Computed values

Hf₀.₅Zr₀.₅O₂ (Pca2₁) doped with Ce at 6.25% of the cation sublattice, (111) film, +1% biaxial strain, Hf₁₅Zr₁₅Ce₂O₆₄ SQS cell, homogeneous polarization switching with polar and spacer layers interchanged
functional: r²SCAN+rVV10
remark: this method missed its lab check; another path to the same state is lower; real films switch at far lower fields
intrinsic E_c from the steepest slope of the path (forward): 13.7 MV/cm
E_c,int from the path's maximum slope, backward direction: 13.6 MV/cm

amorphous oxide of In and Zn in the atomic ratio 1:5, Zn atom (neighbours O at 1.92, 1.93, 1.93 and 1.99 Å; nearest metal Zn at 3.12 Å; 2.47 Å from the defect) at interstitial H (charge +1; as a hydroxyl; nearest metals Zn at 2.5 Å, Zn at 2.5 Å, Zn at 2.5 Å, Zn at 2.6 Å and Zn at 2.7 Å)
functional: r²SCAN
remark: not checked against measurements; a learned potential made the glass; without the cell's charged background, about 0.2 eV higher per unit of positive charge; with the core hole its sign may differ
initial-state contribution to the Zn 1s binding energy shift from the average over Zn atoms in the defect-free film: -0.14 eV
Zn 1s BE shift (initial state only, same atom, defective minus pristine): 0.46 eV

wurtzite Al₀.₈₃Sc₀.₁₇N containing 2.08 at.% gadolinium relative to total cations, zero external stress, single Al₃₉Sc₈GdN₄₈ SQS cell, concerted ferroelectric switching via layered hexagonal geometry
functional: r²SCAN+rVV10
remark: this method missed its lab check; real films switch at far lower fields
intrinsic E_c from the steepest slope of the path (forward): 21.3 MV/cm
E_c,int from the path's maximum slope, backward direction: 21.5 MV/cm

SiO2 on the polar faces of GaN, N vacancy (charge +3; 5.9 Å into the GaN from the interface at the N face (000-1) of GaN; nearest its centre are Ga at 2.3 Å, Ga at 2.4 Å and Ga at 2.4 Å) in a stack
functional: PBEsol on HSE06 geometries
remark: atoms' shifts narrowly missed their lab check; one small model of the interface
initial-state N 1s binding-energy shift caused by the defect (mean over 3 atoms 3.2 Å from the defect's centre, the highest in value of 3 sorts there): 1.23 eV
defect-induced initial-state N 1s core-level shift for one atom 3.3 Å from the defect center: 0.62 eV
defect-induced initial-state Ga 2p core-level shift for one atom 3.3 Å from the defect center: 1.07 eV

OSG network (SiCOH) of composition Si₃₂C₁₆O₄₈H₃₂ whose bridging units are 25% CH₂, reaction Si-C + HCl → Si-Cl + H-C of one molecule with one Si-C bond, one representative site, d(Si–C) = 1.85 Å, attacked Si bound to 2 O + 2 C, leaving C to 2 H + 2 Si, ∠Si–C–X = 110°, 110°, 111°
functional: transition-state theory on r²SCAN+rVV10
remark: not checked against measurements; the glass is a bond-switching model; no tunnelling or back reaction
log10 of the attempt frequency in s⁻¹ at 25 °C, including the zero-point energy factor: 11.3
decadic logarithm of the rate coefficient in s⁻¹ for a molecule in the site neighbouring the bond at 400 °C: -3.9
log10 of the reaction rate per bond in s⁻¹ at 400 °C, in equilibrium with the gas at 1 bar: -6.7
log10 of the attempt frequency in s⁻¹ at 400 °C, including the zero-point energy factor: 11.4
decadic logarithm of the rate coefficient in s⁻¹ for a molecule in the site neighbouring the bond at 900 °C: 2.6
log10 of the reaction rate per bond in s⁻¹ at 900 °C, in equilibrium with the gas at 1 bar: -1.5

amorphous oxide of In and Ga in the atomic ratio 1:2, In atom (neighbours O at 2.07, 2.09, 2.13, 2.13, 2.21 and 2.53 Å; nearest metal Ga at 3.01 Å; 3.4 Å from the defect) at an O vacancy (charge +1; the missing O was bonded to 3 Ga; nearest metals Ga at 1.9 Å, Ga at 2.0 Å, Ga at 2.5 Å, In at 3.2 Å and Ga at 3.3 Å)
functional: HSE06 on r²SCAN geometries
remark: not checked against measurements; a learned potential made the glass; it may ionize in a larger cell; this method's Ga and In couplings were 30 to 70% too small in two measured radicals; the isotropic part lacks core polarization; this form is never the stable one in HSE06
isotropic hyperfine constant A_iso of ¹¹⁵In: 90.0 MHz
smallest-magnitude principal value of the ¹¹⁵In hyperfine tensor: 88.0 MHz
intermediate-magnitude principal value of the ¹¹⁵In hyperfine tensor: 89.0 MHz
A_max(¹¹⁵In) (hyperfine principal value of largest magnitude): 93.0 MHz

the aqueous cleavage of the Si-Ge bond of SiH2(OH)-Ge(GeH3)3 (a cluster model of SiGe) by HF2⁻, 3 further explicit waters, etchant at 1 mol/L, associative path
functional: ωB97M-V/SMD//B3LYP-D4
remark: this method missed its lab check
electronic energy of the entrance-channel complex relative to the separated-reactant asymptote: -41.9 kJ/mol
electronic energy of the first saddle point (Si–F bond making with 2 H transfers) relative to the separated-reactant asymptote: -11.1 kJ/mol
relative electronic energy of the first intermediate (adduct, separated reactants = 0): -37.8 kJ/mol
electronic energy ΔE of intermediate 2 (after bond scission, with a new group bound to the centre) referenced to the free reactants: -57.8 kJ/mol
electronic energy change from the separated reactants to transition state 3 (hydrogen transfer): -43.7 kJ/mol
electronic energy of the product complex relative to the isolated reactants: -153.3 kJ/mol

LiSnS₂ (No. 166), DFT-r2SCAN optimised crystal structure
functional: HSE06
remark: the lattice has imaginary phonons at 295 K in one or more functionals
ballistic conductance per unit area across the (0001) plane: 0.338 ×10¹⁵ S/m²
ballistic conductance per unit area across the (101̄0) plane: 0.381 ×10¹⁵ S/m²
ballistic conductance per unit area across the (112̄0) plane: 0.380 ×10¹⁵ S/m²
ballistic conductance per unit area across the (101̄1) plane: 0.376 ×10¹⁵ S/m²

hydroxylated m-HfO₂(1̄11) with terminal and bridging OH coverages of 2.3 and 2.3 nm⁻², surface Hf atom (bonded to 6 O; 1.9 Å below the surface's top heavy atom; one of 6 alike)
functional: r²SCAN+rVV10
smallest bond length d(Hf–O): 1.98 Å
longest Hf–O bond length: 2.24 Å

Cu (Fm-3m), Mn-N pair (Mn on Cu's site and interstitial N), 108-site supercell, 3.09 Å apart, sharing 3 host neighbours, N beside 6 Cu
functional: r²SCAN
remark: not checked against measurements
E_b (positive if bound): 0.009 eV

polar o-phase of ZrO₂ (Pca2_1) with Ge substituting 6.25% of the cations and 3.12% of the O sites left vacant without charge compensation, 0 GPa, Zr₃₀Ge₂O₆₂ quasirandom supercell, single configuration
functional: r²SCAN+rVV10
CN_eff(Ge): 2.7
average first-shell bond length of Ge: 1.943 Å
CN_eff(Zr): 6.5
average first-shell bond length of Zr: 2.138 Å
CN_eff(O): 3.3
average first-shell bond length of O: 2.130 Å

N-for-O substitution in amorphous In-Zn oxide with 1 In to every 1 Zn, O site, defect-free cell: d(O–Zn) = 1.96, 2.22 Å, d(O–In) = 2.09, 2.14 Å
functional: r²SCAN
remark: a learned potential made the glass; not checked against measurements, and a related check on crystals missed; a single hole may be bound too weakly; one site in one model; in a larger cell the conduction band may take its electrons
E_c − ε(0/-): -0.11 eV
ε(0/-) − E_v: 1.10 eV

NbRh₃ (No. 221), DFT-r2SCAN optimised crystal structure
functional: LAK + Boltzmann transport with a constant mean free path
remark: not checked against measurements
relative resistivity change in a transverse magnetic field (orbital effect, averaged over three axes, B times mean free path of 100 T nm): 0.30 %
relative resistivity change in a transverse magnetic field (orbital effect, averaged over three axes, B times mean free path of 1000 T nm): 20 %
three-axis-averaged longitudinal orbital magnetoresistance at Bλ = 100 T·nm: 0.049 %
three-axis-averaged longitudinal orbital magnetoresistance at Bλ = 1000 T·nm: 0.98 %

the reaction Cu(acac)2* → Cu(CH3C(O)CHC(CH2)O)(acac)* + H* on Al-terminated θ-CuAl2(001) precovered with 1.6 acac per nm², 1.83 nm² cell, acac: acetylacetonate
functional: rev-vdW-DF2
remark: the surface itself rearranges; the layer rearranges into a higher form than its reference, and a lower one may exist
C-H separation at the saddle point for the dissociating bond: 1.67 Å
imaginary frequency of the transition state (magnitude, rigid slab): 979 cm-1
net charge on the adsorbate at the saddle point (Bader partitioning): -4.24 e
zero-point vibrational energy correction to the forward reaction barrier: -0.18 eV

amorphous Si₄₀O₇₀ cell representing SiOₓ at x = 1.75, reaction Si-Si + HF → Si-F + H-Si of one molecule with one Si-Si bond, typical-bond average, N = 3
functional: r²SCAN+rVV10
remark: barely checked against measurements; the glass is a bond-switching model; probably about 0.2 eV too low, to judge by coupled cluster on molecules; many such bonds gave no path
transition state energy E_TS (referenced to the free gas and pristine glass): 1.48 eV
activation energy relative to the molecule's lowest-energy state next to the bond: 1.81 eV

substitution of CHO₂⁻ for H₂O in aqueous [Al(H₂O)₆]³⁺ to form [Al(CHO₂)(H₂O)₅]²⁺, ligand, in any protonation state: formate
functional: r²SCAN-D4/SMD//B3LYP-D4 with no outer waters
remark: the same calculation in ωB97M-V/SMD missed its lab check; the method's mean absolute error on like measurements is 8.8 log units
log K for binding at 25 °C: 11.9

reaction Ir(Cp)* → Ir* + (Cp)* on Ir(111)
functional: harmonic transition-state theory on rev-vdW-DF2
remark: this method missed its lab check on barriers; DFT didn't follow the whole path
log10(k_f/s⁻¹) at 200 °C: -0.8
log10(k_f/s⁻¹) at 300 °C: 1.2
log10(k_f/s⁻¹) at 400 °C: 2.6
log10(k_rev/s⁻¹) at 300 °C, per site at unit coverages: 7.8

a-Si:H with 10 at.% H (H₁₂Si₁₀₈ model), reaction Si-Si + H2 → Si-H + H-Si of one molecule with one Si-Si bond, at one 2.33 Å bond picked as typical, with the attacked Si bonded to 4 Si, and the leaving Si to 4 Si at angles of 89°, 111° and 134° to the bond, in the product
functional: r²SCAN+rVV10
remark: a learned potential made the glass
r(Si_attacked···Si_leaving): 2.95 Å
Si···H separation of the attacked centre and the guest molecule's attacking atom: 1.51 Å
distance d(H–H) between the molecule's attacking atom and the atom being transferred: 2.10 Å
distance between the leaving Si and the transferred H: 1.50 Å

hydrogen transfer from adsorbed C₂H₅ to the Si-terminated (101̄1) surface of hexagonal MoSi₂ to form adsorbed CH₃CH
functional: harmonic transition-state theory on RPBE//rev-vdW-DF2
log10(k_f/s⁻¹) at 200 °C: 2.8
log10(k_f/s⁻¹) at 300 °C: 4.4
log10(k_f/s⁻¹) at 400 °C: 5.6
log10(k_rev/s⁻¹) at 300 °C, per site at unit coverages: 4.5

gas-phase dissociative ionization e⁻ + Htfac → CF3C(OH)CHC(O)CH2⁺ (rearranged) + H + 2 e⁻, parent molecule: trifluoroacetylacetone (enol)
functional: B2GP-PLYP-D3(BJ)//ωB97X-D3(BJ)
remark: this method's mean absolute error is over its lab check's limit
thermodynamic threshold (T = 0 K): 12.28 eV

near-interface H_i at the Al₀.₂₅Ga₀.₇₅N(0001)/Al₂O₃ interface, 5.0 Å into the amorphous Al2O3 from interface 1, the Ga face, (0001), of Al0.25Ga0.75N against Al2O3, bonded to 1 O at charge +1, bonded to 2 Al at charge -1, Fermi level at the VBM of Al0.25Ga0.75N, against H2 molecules
functional: r²SCAN
remark: one site in one model; its depth differs with its charge; not checked against measurements
E_f (q = -1): 3.12 eV

silicon–chlorine bond scission in SiCl₃-Cl on reaction with OH⁻ under aqueous conditions, 3 additional explicit water molecules, 1 M etchant, associative mechanism
functional: DLPNO-CCSD(T)/CBS//B3LYP-D4 plus ωB97M-V/SMD solvation
remark: this method missed its lab check
Gibbs free energy barrier at 25 °C (largest rise from the reactants or any preceding minimum): 56.2 kJ/mol
log10 of the per-bond transition state theory rate in s⁻¹ at 25 °C in 1 M etchant: 2.9

amorphous In-Ga-Zn-O (In:Ga:Zn = 2:1:1), In atom (bonded to 5 O; 3.22 Å from the defect) at interstitial H (charge -1; as H on metal; nearest metals Zn at 1.6 Å, In at 2.1 Å, Ga at 2.7 Å, Zn at 2.8 Å and In at 3.2 Å)
functional: HSE06 on r²SCAN geometries
remark: such values missed their lab check, which had only other elements; a learned potential made the glass; usually not the lowest form at this charge
¹¹⁵In quadrupolar coupling constant C_Q: -176 MHz

Be–Sc pair (neutral atoms, isolated), state: lowest found, ratio: interaction energy / unscreened nuclear repulsion energy
functional: scalar-relativistic r²SCAN
remark: not checked against measurements
φ(r = 2.2 Å): -0.00126